| Compound | Symmetry | System | Functional | Remark | Result |
|---|---|---|---|---|---|
| non-crystalline Ga-Zn oxide of metal composition Ga:Zn = 1:2 | - | O atom (neighbours Ga at 1.81 Å (which has 3 O), Ga at 1.86 Å (4 O), Zn at 2.18 Å (5 O); 3.13 Å from the defect) at an O vacancy holding one H (charge 0; as H on metal; the missing O was bonded to 2 Ga and 1 Zn; nearest metals Zn at 1.6 Å, Ga at 1.8 Å, Zn at 3.0 Å, Ga at 3.0 Å and Zn at 3.4 Å) | r2SCAN | a learned potential made the glass; this form is never the stable one in HSE06 | atomic s spin population ρs in the PAW sphere 0.002 electrons; p-orbital spin population in the atom's PAW sphere 0.066 electrons |
| Al | No. 225 | open step along [11-2] on the (111) surface, non-reconstructed, one atomic layer in height | PBEsol | the same calculation in r2SCAN+rVV10 missed its lab check | formation energy per unit step length extrapolated to the non-interacting step limit from terrace widths between 5.7 and 14.2 Å 97.2 meV/Å |
| surface reaction CH₃O_ads → CH₃_ads + O_ads on single-crystal Ni(111) | - | - | harmonic transition-state theory on optB88-vdW//rev-vdW-DF2 | the same calculation in rev-vdW-DF2 missed its lab check on barriers | base-10 logarithm of the forward reaction rate constant in s⁻¹ at 200 °C -0.2; base-10 logarithm of the forward reaction rate constant in s⁻¹ at 300 °C 2.1; base-10 logarithm of the forward reaction rate constant in s⁻¹ at 400 °C 3.8; log10 of the reverse rate constant in s⁻¹ at 300 °C, per site at unit coverages -0.4 |
| wz-Al₀.₈₃Sc₀.₁₇N with a cation-site Gd concentration of 12.5% | - | unstressed single-domain crystal, disorder represented by a single Al₃₄Sc₈Gd₆N₄₈ quasirandom cell | LDA | not checked against measurements | elastic constant C11 282 GPa; elastic constant C12 150 GPa; elastic constant C13 130 GPa; elastic constant C33 221 GPa; elastic constant C44 89 GPa |
| RhH(PF₃)₄ + H → Rh(PF₃)₄ + H₂ reaction with all species adsorbed on Al/Rh-terminated RhAl(110) | - | - | rev-vdW-DF2 | the barrier may be too low, as DFT didn't follow the whole path | rhodium-hydrogen distance in the activated complex (bond being broken) 2.33 Å; H–H distance at the transition state (forming bond) 0.96 Å; rigid-slab imaginary frequency at the first-order saddle point, given as a positive number 563 cm-1; net charge on the adsorbate at the saddle point (Bader partitioning) -0.66 e; ΔE_ZPE‡ for the forward reaction -0.07 eV |
| gaseous Fe(allyl)2⁻ | - | anion of: bis(allyl)iron | ωB97M-V//ωB97X-D3(BJ) | a ground state's spin is unsure | lowest-energy spin multiplicity 4 |
| monoclinic HfO₂ | - | vacancy-magnesium pair (v_O–Mg_Hf), charge +1, spin 1/2, on the O site with 3 Hf at a mean 2.08 Å, about C1 symmetry, nucleus: Hf with 7 O at 2.08 to 2.29 Å, 3.88 Å from the atom with the most spin | DD-PBE0 on HSE06 geometries | this charge is never the stable one; the isotropic part lacks core polarization | isotropic hyperfine coupling constant of ¹⁷⁷Hf -2.23 MHz; ¹⁷⁷Hf dipolar HFC A_dip (A∥ = A_iso + 2A_dip) -0.06 MHz |
| 3C-GaP | - | zinc-oxygen pair (Zn_Ga–O_P), q = 0, C3v | PBEsol at r²SCAN's lattice | - | average O–Ga bond length (3 bonds of the defect O, 64-site supercell, single k-point) 2.019 Å |